r2SCAN+rVV10//rev-vdW-DF2 gives the conversion of surface-bound Al(CH₃)₃ and MoO₂Cl₂ into surface-bound Al(CH₃)₃Cl and MoO₂Cl on Mo(111) (remark: the same calculation in rev-vdW-DF2 missed its lab check; only an estimate, as no saddle converged) an activation barrier from reactants adsorbed at infinite separation of 2.18 eV.

scalar-relativistic r2SCAN predicts that an isolated pair of neutral V and As atoms (lowest electronic state found, relative to the separate atoms) (remark: not checked against measurements) has an interaction energy ΔE_int at 0.25 Å of 8146.1 eV, an interaction energy ΔE_int at 0.3 Å of 5297.3 eV, an interaction energy ΔE_int at 0.35 Å of 3649.6 eV, an interaction energy ΔE_int at 0.4 Å of 2561.1 eV, an interaction energy ΔE_int at 0.45 Å of 1777.1 eV and an interaction energy ΔE_int at 0.5 Å of 1265.3 eV.

r2SCAN + T-matrix and Boltzmann transport predicts that tungsten incorporated on the silicon sublattice in zinc-blende GeSi (ordered structure, neutral charge state, 2 unpaired electrons, defect concentration 1×10²⁰ cm⁻³) (remark: this method missed its lab check; leaves out scattering by the defect's spin or reorientation; the real, disordered material conducts heat much less well) has an average phonon-defect scattering rate at 0.5 THz due to the mass difference only of 0.048 ns⁻¹, an average phonon-defect scattering rate at 1 THz due to the mass difference only of 1.0 ns⁻¹, an average phonon-defect scattering rate at 1.5 THz due to the mass difference only of 11 ns⁻¹, an average phonon-defect scattering rate at 2 THz due to the mass difference only of 140 ns⁻¹, an average phonon-defect scattering rate at 3 THz due to the mass difference only of 56 ns⁻¹ and an average phonon-defect scattering rate at 4 THz due to the mass difference only of 37 ns⁻¹.

r²SCAN gives carbon incorporated on the phosphorus sublattice in zinc-blende AlP (F4̄3m, no. 216) (q = -1) an off-center displacement of C of 0.00 Å.

r2SCAN+rVV10 gives individual Mg atom on a free-standing 1H-WSe₂ membrane with a defect cut from its upper face by removing one W and three Se atoms bonded to it (remark: not checked against measurements; leaving the opening costs more) a penetration barrier from above, relative to the landing site of 0.38 eV and a through-layer migration barrier for an atom landing on the lower face, relative to its landing site of 0.06 eV.

r2SCAN+rVV10 gives a free-standing (001) film of 6 cation layers cut from monoclinic (P21/c) ZrO2 (with 2 NH3 taken up on each face per 27 Å² cell) (remark: not checked against measurements) a surface stress f along the 5.13 Å cell axis (f > 0 for tension) of -0.79 N/m, a surface stress component perpendicular to the 5.13 Å axis (positive in tension) of -0.90 N/m and a shear surface stress abs(f12) (axis 1 along the 5.13 Å lattice vector) of 0.10 N/m.

r²SCAN predicts that a Si vacancy close to the interface of a Si₀.₇₅Ge₀.₂₅ epilayer pseudomorphically strained to Si(001) (3.4 Å into the Si₀.₇₅Ge₀.₂₅ from interface 1, site bonded to 4 Si) (remark: one site in one model; shallow levels aren't counted; a nearby site is lower; a lower state of another sort isn't counted) has a thermodynamically stable charge state for EF at the Si₀.₇₅Ge₀.₂₅ valence band maximum of 0.00 e and a charge state with the lowest formation energy for EF at the CBM of Si₀.₇₅Ge₀.₂₅ of -2 e.

RPBE on r2SCAN+rVV10 geometries predicts that a shorted capacitor of polar (Pca21) HfO2 (111) between Si-ended NiSi2(111) electrodes (6 cation planes thick, fluorite-type NiSi2 strained to fit the film, abrupt single-domain model, polarization counted from cubic fluorite) (remark: the same calculation in HSE06 missed its lab check; the electrode is strained by up to 6.5%) has an electron SBH at the interface on the tail side of the polarization vector of 1.17 eV, a φBn at the interface where P points from the film into the electrode of 1.60 eV, a hole injection barrier at the electrode from which the polarization points away of 3.42 eV and a p-type Schottky barrier with polarisation pointing towards the interface of 2.98 eV.

PBE0-D3(BJ)//ωB97X-D3(BJ) gives the gas-phase dissociative electron attachment e⁻ + GeMe3(iPr) → GeMe2(iPr)⁻ + CH3 (remark: not checked against measurements) a minimum energy thermochemically required for the reaction at 0 K of 2.14 eV.

RPBE//rev-vdW-DF2 predicts that H–Si bond scission of SiH* to H* + Si* over the Si termination of tetragonal WSi₂(112) has a forward barrier Ea,fwd, referenced to the adsorbed reactant of 0.28 eV.

HSE06 on r2SCAN geometries gives an O atom (bonded to 3 In and 1 Ga at 1.84 to 2.37 Å) in amorphous indium gallium oxide with an atomic In:Ga ratio of 2:1 (non-defective cell, melt-quench realization 1) (remark: such values missed their lab check; a learned potential made the glass) a NQCC C_Q for ¹⁷O of -3.56 MHz.

LAK ΔSCF on r2SCAN geometries predicts that an In atom (neighbours O at 2.16, 2.23, 2.26, 2.27 and 2.29 Å; H at 1.80 Å; nearest metal Ga at 3.17 Å; 1.8 Å from the defect) at an O vacancy holding one H (charge -1; as H on metal; the missing O was bonded to 3 In; nearest metals In at 1.6 Å, In at 2.1 Å, In at 2.2 Å, Ga at 2.9 Å and Ga at 3.5 Å) in a-InGaZnO₄ (cooling rate 3 K/ps) (remark: not checked against measurements; a learned potential made the glass; metals trap two of the electrons, and in HSE06 such forms are almost never as stable as charge +1; without the cell's charged background, about 0.2 eV higher per unit of positive charge) has a ΔEB(In 3d) with respect to the pristine-film In average of 0.03 eV.

ωB97M-V//ωB97X-D3(BJ) gives gas-phase CrO homolysis to Cr and O (remark: not checked against measurements; unsure, as CCSD(T) disagrees) a dissociation energy at 0 K of 4.21 eV.

LDA predicts that rutile TiO₂ with 2 Ti replaced by In and 1 oxygen vacancy in a supercell of 8 formula units (single-domain Imm2 phase, lowest-energy configuration sampled, clamped at its stress-free lattice, 0 K, parent rutile axes ordered a ≤ b) (remark: the same calculation in r2SCAN+rVV10 missed its lab check; undoped rutile TiO2 comes out much too soft) has a dielectric constant along b between fields of ±1 MV/cm of 34.2, an induced dipole moment per unit volume along b at 1 MV/cm (dielectrically stiffer sense) of 2.91 μC/cm2, an energy storage density at 1 MV/cm along b, in the stiffer direction of 1.44 J/cm³, an induced polarization ΔP at E = 1 MV/cm in the more polarizable sense of b of 2.96 μC/cm2 and a stored energy density U under an electric field of 1 MV/cm in the more polarizable sense along b of 1.47 J/cm³.

PBE0-D3(BJ) predicts that gaseous TeCl(NEt2) has a R(Te-Cl), central atom-ligand of 2.388 Å, a R(Te-N), central atom-ligand of 1.965 Å, an intrinsic atomic orbital charge on the central Te of 0.58 e and a q_Bader(Te), central atom of 0.89 e.

ωB97M-V/SMD//B3LYP-D4 predicts that F⁻-induced Sn–O bond scission in the SnO₂ model cluster Sn(OH)₃-OSn(OH)₃ in water (no further explicit waters, etchant at 1 mol/L, a path on which the metal first binds the new group) (remark: this method missed its lab check; in ωB97M-V/SMD it lies below a neighboring minimum, so is no barrier from that side; includes the metal's uptake of water; the metal may hold too few waters; with so few waters the separated reactants lie too high, so the etchant seems too reactive; forms with a further bridge, which can be much lower, were left out) has a G(TS1) − G(separated reactants) for Sn–F formation at 25 °C of -48.3 kJ/mol.

HISS gives a-HfO₂/a-InGaZnO₄ interface with a nearby oxygen vacancy (distance to interface 1 = 2.7 Å, in a-InGaZnO₄, neighbors 1 × Ga, 1 × In, 1 × Zn, EF − E_VBM(a-InGaZnO₄) = 0, μ from the O₂ molecule) (remark: one site in one model; not checked against measurements) a formation energy, charge state +1 of 0.25 eV and a formation energy, charge state 0 of 3.38 eV.

optB88-vdW//rev-vdW-DF2 predicts that adsorbed (CH₃)₃CNH₂ on Ir(111) (remark: the same calculation in rev-vdW-DF2 missed its lab check on binding energies) has an adsorption free energy in the harmonic approximation at 200 °C and 10 Pa of -0.26 eV, an adsorption free energy in the harmonic approximation at 300 °C and 10 Pa of 0.01 eV and an adsorption free energy in the harmonic approximation at 400 °C and 10 Pa of 0.27 eV.

PBEsol predicts that a rutile TiO₂ supercell (8 formula units) with 1 Mg and 2 Ta substituting for Ti atoms (single-domain Imm2 phase, lowest-energy configuration sampled, clamped at its stress-free lattice, 0 K, parent rutile axes ordered a ≤ b) (remark: the same calculation in r2SCAN+rVV10 missed its lab check; a very soft mode makes the permittivity uncertain along one axis; functionals disagree on how polar it is; the cell is polar, so this may be a frozen ferroelectric's response; undoped rutile TiO2 comes out much too soft) has a static relative permittivity εr (lowest principal value) of 74.4, an intermediate principal value of the static permittivity tensor of 148 and a maximum principal static relative permittivity of 225.

HSE06 on r2SCAN geometries gives a Zn atom (bonded to 5 O; 3.90 Å from the defect) at an O vacancy (charge 0; the missing O was bonded to 1 In, 1 Ga and 1 Zn; nearest metals Ga at 1.6 Å, Zn at 1.6 Å, In at 2.0 Å, In at 3.5 Å and Ga at 3.6 Å) in amorphous indium gallium zinc oxide with an atomic ratio of In:Ga:Zn = 2:1:2 (remark: such values missed their lab check; a learned potential made the glass; the sign means little, as η is near 1) a C_Q(⁶⁷Zn) of 5.6 MHz.

r2SCAN+rVV10 gives the reaction [C4H10O3P]H* + Hf(NEtMe)4 → [C4H10O3P]Hf(NEtMe)3* + HNEtMe (Hf(NEtMe)4 = tetrakis(ethylmethylamido)hafnium) at a full inhibitor layer of butylphosphonic acid (bound by BuPO3H2 → PC4H10O3* + ½ H2; 5.4 per nm²) on pristine W(110) (1.48 nm² supercell) (remark: not checked against measurements; from a constrained structure, not a true saddle) a transition-state level, with the zero of energy at the separated reactants of 5.22 eV and an activation barrier relative to the adsorbed state of 5.94 eV.

r2SCAN+rVV10//rev-vdW-DF2 predicts that the SiHI₂/NiSi(111) adsorption system (Ni/Si-terminated, precovered with 2.6 Si atoms nm⁻²) (surface cell area 1.16 nm²) (remark: the same calculation in rev-vdW-DF2 missed its lab check on clean surfaces) has an E_form (ref. HI(g), SiH₄(g), H₂(g)) of -2.44 eV.

LAK on r2SCAN geometries predicts that an O atom (bonded to 3 Ga at 1.87 to 1.96 Å) in amorphous In-Ga-Zn oxide (In:Ga:Zn = 1:2:1) (defect-free, quenched sample 1) (remark: such values missed their lab check; a learned potential made the glass) has a NQCC C_Q for ¹⁷O of 4.07 MHz.

B3LYP-D4/C-PCM predicts that the second intermediate in the aqueous cleavage of the Si-Ge bond of Si(GeH3)(OH)2-GeH3 (a cluster model of SiGe) by HF with acetic acid (3 further explicit waters, etchant at 1 mol/L, its parts already together, associative path; at this point: with the bond broken and a new group on the center) has a r(Si–Ge_leaving) of 4.321 Å, a new Si–F bond length of 1.625 Å and an angle θ between the newly formed bond and the bond to the leaving group (LG) of 131 degrees.